| formula | space group | system | theory | remark | result |
|---|---|---|---|---|---|
| the reaction CH3OH* + F* → CH3O* + HF* on Ir(211) precovered with 12.8 F per nm² | - | 1.09 nm² cell | RPBE//rev-vdW-DF2 | the layer rearranges into a higher form than its reference, and a lower one may exist; it binds differently on the clean surface; the clean surface's value is doubtful; the top lies below the separated reactants or products | energy of the transition state less that on the clean surface, both relative to the gas 0.74 eV |
| α-cristobalite SiO2(101) with a single-silanol density of 4.9 nm⁻² | - | reaction O-Zr(NEtMe)2(OH)* + H2O → O-Zr(NEtMe)(OH)2* + HNEtMe (co-reactant's ligand exchange; following O-H* + Zr(NEtMe)4 → O-Zr(NEtMe)3* + HNEtMe and then O-Zr(NEtMe)3* + H2O → O-Zr(NEtMe)2(OH)* + HNEtMe; the grafted Zr is bonded to one O and one OH of the surface), 1.63 nm² cell | r2SCAN+rVV10 | - | Zr-O distance at the transition state (a bond that the reaction forms) 2.25 Å; H-O distance at the transition state (a bond that the reaction forms) 1.79 Å; H-N distance at the transition state (a bond that the reaction forms) 1.44 Å; O-H distance at the transition state (a bond that the reaction breaks, shorter of two) 0.99 Å; O-H distance at the transition state (a bond that the reaction breaks, longer of two) 1.13 Å; Zr-N distance at the transition state (a bond that the reaction breaks) 2.21 Å |
| indium monophosphide | - | Cu-on-In substitution, charge -2, atom: P with 1 Cu at 2.30 Å and 3 In at 2.53 to 2.54 Å, 2.3 Å from the defect | PBEsol ΔSCF on r2SCAN geometries | such values missed their lab check, which had only other elements; one k-point can split like atoms by about 0.3 eV | core-level P 2p binding-energy shift (relative to the perfect crystal) -0.66 eV |
| Y on Al's site near the interface of amorphous Al2O3 on amorphous InGaZnO4 | - | 0.5 Å into the amorphous InGaZnO4 from interface 2, at a site bonded to 4 O | HISS | one site in one model; shallow levels aren't counted; includes a wider rearrangement of the stack | stable charge across the gap of amorphous InGaZnO4 0.00 e |
| gallium monoarsenide | - | defect pair of an As-on-Ga antisite defect and a H interstitial defect, charge 0, spin 1/2, about C3v symmetry, nucleus: Ga with 4 As at 2.44 to 2.45 Å, 2.45 Å from the atom with the most spin, mean of 6 alike | PBEsol on HSE06 geometries | this charge is never the stable one; rough, as it's sensitive to the k-mesh; the isotropic part lacks core polarization | isotropic ⁶⁹Ga hyperfine coupling a -5.06 MHz; axial ⁶⁹Ga hyperfine coupling b (A∥ = a + 2b) 0.56 MHz |
| non-crystalline InGaZnO4 | - | O vacancy holding one H (charge 0; as H on metal; the missing O was bonded to 3 In and 1 Zn; nearest metals Zn at 1.8 Å, In at 2.2 Å, In at 2.4 Å, In at 2.4 Å and Ga at 3.7 Å) | HSE06 on r2SCAN geometries | not checked against measurements; a learned potential made the glass; it may ionize in a larger cell; this form is never the stable one in HSE06 | standard deviation of the whole ESR pattern from In, Ga and H hyperfine splittings 698.3 mT; standard deviation of the whole ESR pattern from In, Ga and H hyperfine splittings (without the nucleus that adds most) 60.4 mT; participation ratio of the spin (as a share of a cell of about 170 atoms) 0.033 |
| amorphous In-Ga-Zn oxide (In:Ga:Zn = 10:1:1) | - | H atom (of a hydroxyl; nearest O at 0.979 and 1.93 Å; its O has Zn at 2.00 Å (which has 5 O), In at 2.26 Å (6 O), In at 2.33 Å (6 O)) at an O vacancy holding two H (charge +2; as one H on metal and a hydroxyl; the missing O was bonded to 3 In and 1 Ga; nearest metals Ga at 1.8 Å, In at 2.2 Å, In at 2.5 Å, In at 2.8 Å and In at 3.6 Å) | HSE06 on r2SCAN geometries | such values missed their lab check, which had only other elements; a learned potential made the glass; includes a lasting rearrangement of the glass | quadrupole coupling C_Q of ²H 0.252 MHz; field-gradient asymmetry η 0.04 |
| H interstitial at SiO2/polar Al0.25Ga0.75N interfaces | - | 4.8 Å into the Al0.25Ga0.75N from interface 2, the N face, (000-1), of Al0.25Ga0.75N against SiO2, bonded to 1 N at charge +1, bonded to 3 Al at charge -1 | DFT-HSE06 | one site in one model; one charge is only metastable; this method missed its lab check; includes rebonding | vertical level above valence band of Al0.25Ga0.75N (charge 0 to +1) 0.12 eV; relaxation energy after the vertical transition (charge 0 to +1) 3.66 eV; mass-weighted displacement ΔQ between the charge states (+1/0) 6.3 amu^½ Å |
| amorphous GeSe2 | - | one NH3 molecule | PBE0-D3(BJ) on r2SCAN+rVV10 geometries | not checked against measurements; a learned potential made the glass; in some cells counted from a lower form of the glass | solution energy at the lowest site (from the free gas, negative if bound, median over 5 cells) -0.72 eV |
| gaseous Ni(CO)2(NH3) | - | name: amminedicarbonylnickel | binary-encounter-Bethe (BEB) theory on G0W0 levels//ωB97X-D3(BJ) | not checked against measurements | electron-impact ionization rate coefficient (Maxwellian electrons, kT = 2 eV) 9e-16 m³/s; electron-impact ionization rate coefficient (Maxwellian electrons, kT = 3 eV) 4.6e-15 m³/s; electron-impact ionization rate coefficient (Maxwellian electrons, kT = 5 eV) 2.1e-14 m³/s; electron-impact ionization rate coefficient (Maxwellian electrons, kT = 10 eV) 9.6e-14 m³/s |
| diffusion of F along the coincidence interface between Ir(111) and Ti-terminated TiN(111) | - | matched at 16:13 surface cells, rotated by 13.9°, TiN strained by 0.8% and 0.8% | RPBE | the same calculation in r2SCAN missed its lab check; an idealized interface | energy of the substitutional F above the most stable state of F there 0.00 eV; energy of the interstitial F above the most stable state of F there 0.04 eV |
| hexagonal pentatitanium trisilicide | P63/mcm | B_i migration, at the highest saddle for diffusion along [001], B next to 3 Ti and 1 Si | DFT-r2SCAN | rough, from a coarse k-mesh | relaxation volume 8.2 Å³ |
| amorphous oxide of Ga and Zn in the atomic ratio 1:1 | - | Zn atom (bonded to 4 O at 1.95 to 2.10 Å), defect-free, quenched sample 7 | HSE06 on r2SCAN geometries | such values missed their lab check; a learned potential made the glass | quadrupole coupling C_Q of ⁶⁷Zn -22.9 MHz |
| Ta(CH3)3Cl2/TaSi2(10-12) (Si termination, N(CH3)2 precoverage 3.9 nm⁻²) | - | 1.53 nm² cell | RPBE//rev-vdW-DF2 | a rough estimate, and no saddle; the path's top lies elsewhere | energy to press the molecule through the layer, relative to the gas 4.99 eV |
| amorphous oxide of In and Zn in the atomic ratio 1:2 | - | Zn atom (bonded to 4 O; 3.79 Å from the defect) at interstitial H (charge -1; as H on metal; nearest metals Zn at 1.8 Å, In at 2.0 Å, Zn at 2.8 Å, Zn at 3.0 Å and In at 3.0 Å) | DFT-r2SCAN | not checked against measurements; a learned potential made the glass; usually not the lowest form at this charge; without the cell's charged background, about 0.2 eV higher per unit of positive charge; with the core hole its sign may differ | initial-state Zn 1s binding-energy shift (relative to its element's mean in the defect-free film) -0.04 eV; initial-state Zn 1s binding-energy shift (relative to the same atom without the defect) -0.12 eV |
| BCl3 adsorbed on bare Ge(111), with adatoms and rest atoms (2×2) | - | coverage 0.60 per nm², reacted: split into BCl2 (on Ge) and Cl (on Ge), 1 B-Cl bond opened | r2SCAN+rVV10 | this method missed its lab check; other products may be lower | reactive adsorption energy from the gas (negative if exothermic) -1.12 eV |